Calculated properties

Calculations on a shorted metal-ferroelectric-metal structure of Pca2_1 Hf₀.₅Zr₀.₅O₂(001) with Mo(110) as top and bottom electrodes (8 cation planes thick, ordered alloy, bcc Mo strained to fit the film, single domain, polarization counted from cubic fluorite, with Si in place of all the outermost cations at its top interface, polarized away from the top interface) with PBEsol with a finer k-mesh on r2SCAN+rVV10 geometries (remark: the same calculation in HSE06 missed its lab check) yield an electron Schottky barrier height with polarization pointing away from the interface of 1.27 eV, an electron Schottky barrier height with polarization pointing toward the interface of 1.26 eV, a p-type Schottky barrier with polarisation pointing away from the interface of 2.81 eV and a hole SBH at the interface on the head side of the polarization vector of 2.82 eV. With r2SCAN+rVV10, we obtain for a gain peak (mostly the C-H stretch of CH bonded to two C; the higher in wavenumber of 2 such) in the infrared difference spectrum (after less before, reacting groups only, field normal to the surface, 20 cm-1 line width) of the step OH* + aniline → NHPh* + H2O on hydroxylated (1̄11) face of monoclinic-phase HfO₂ with singly coordinated OH at 2.3 nm⁻² and bridging OH at 2.3 nm⁻² (1.3 nm² cell) (remark: not checked against measurements; the product may have lower forms) a height-matched single-line IR intensity gained per simulation cell of 3.5 km/mol. Calculations on a rutile TiO₂ supercell (8 formula units) with 2 P substituting for Ti and 2 N for O (lowest arrangement found, stress-free, space group C2) with LDA (remark: not checked against measurements; the rutile cell is partly reconstructed) yield a computed Eg of 2.13 eV. Calculations on the first transition state in the aqueous cleavage of the Si-O bond of Si(CH3)2(CH2OC(O)(C(CH3)(=CH2)))-OCH3 by OH⁻ (3 further explicit waters, etchant at 1 mol/L, associative path; at this point: Si-O forms) with ωB97M-V/SMD//B3LYP-D4 yield a Si(central)–O(leaving) Wiberg index of 0.66, a central Si atomic charge (IAO) of 1.51 e, an IAO charge on the leaving O of -0.77 e and a bond order (Wiberg) of the nascent Si–O bond of 0.12.